Q: What does RPBE on rescaled r²SCAN geometries give for one nitrogen atom introduced into the amorphous Ru$_{70}$Ta$_{30}$ structure (in one cell, at the most stable site, with nearby atoms Ta 2.05, Ta 2.09, Ru 2.10, Ta 2.13, Ru 2.14 Å away, without zero-point energy) (remark: not checked against measurements; a learned potential made the glass)?
A: The solution energy at the most stable site (per atom, from N2 gas) is -0.62 eV.

Task: estimate the r2SCAN result for one carbon atom introduced into the amorphous W$_{64}$B$_{20}$N$_{16}$ structure (mean over cells, without zero-point energy) (remark: not checked against measurements; a cell of the glass isn't fully settled; a site's energy may be too low, if the glass itself settled; a most stable site has a host atom moved to another place, and a lower one may have been missed; a learned potential made the glass).
Answer: solution energy at the most stable site (per atom, from diamond) -0.36 eV